Simulation summary

| Crystal | Symmetry | Case | Method | Result |
|---|---|---|---|---|
| Mg1 P2 | Pna2₁, orthorhombic | - | PBEsol | mh* (harmonic average over directions) 0.789 mₑ; G_VRH 21.46 GPa; VRH Young's modulus 57.14 GPa; νH 0.331; longitudinal sound velocity vl (polycrystalline) 6.387 km s⁻¹; shear sound speed (polycrystalline) 3.207 km s⁻¹ |
| ordered Mg₀.₂Hg₀.₈Se₀.₂Te₀.₈(100) surface | Imm2, orthorhombic | 9.1 Å film | PBEsol | surface energy σ 0.20 J/m2 |
| Cl1 Na1 O2(100) surface | C2/c, monoclinic | 11.6 Å film | HSE06 | E_vac − E_VBM 6.20 eV |
| Zr2FePd | P4/mmm | - | PBEsol+DMFT | largest paramagnetic-state d-shell local moment at long times 0.812 μ_B; largest instantaneous d-shell magnetic moment 1.889 μ_B; effective mass enhancement 1.775 |